Simulation summary

According to G0W0@HSE06, MnSb2F12 in P-1 (start: HSE06) has an E_g (G0W0/HSE06) of 7.07 eV, a minimum spin-conserving direct band gap (HSE06+G0W0) of 7.07 eV, a spin splitting of the conduction band edge (HSE06+G0W0) of 0.21 eV and a valence band edge spin splitting (HSE06+G0W0) of 2.76 eV.
According to G0W0@HSE06, ScVO3 in R-3 (start: HSE06) has an E_g (G0W0/HSE06) of 3.16 eV, a minimum spin-conserving direct band gap (HSE06+G0W0) of 3.22 eV, a spin splitting of the conduction band edge (HSE06+G0W0) of 0.84 eV and a valence band edge spin splitting (HSE06+G0W0) of 2.67 eV.
At the G0W0@HSE06 level, Sr2CuF6 in Cmce (start: HSE06) shows an E_g (G0W0/HSE06) of 8.36 eV, a minimum spin-conserving direct band gap (HSE06+G0W0) of 8.92 eV, a spin splitting of the conduction band edge (HSE06+G0W0) of 0.81 eV and a valence band edge spin splitting (HSE06+G0W0) of 0.45 eV.